formula  system  functional  average carbon–ruthenium distance for the bonds that attach the adsorbate to the surface [angstrom]  average nitrogen–ruthenium distance for the bonds that attach the adsorbate to the surface [angstrom]  mean net Bader charge of the largest adsorbed fragment per molecule [e]  change in the surface-normal dipole moment per cell compared with the uninhibited surface, positive if its positive end is on the vacuum side [e Å]
clean (0001) facet of Ru  full inhibitor layer of (dimethylamino)trimethylsilane (bound by SiMe3(NMe2) → SiC5H14N* + ½ H2), 1.57 nm² cell, 1.9 molecules per nm²  r2SCAN+rVV10  2.33  2.34  -0.38  1.79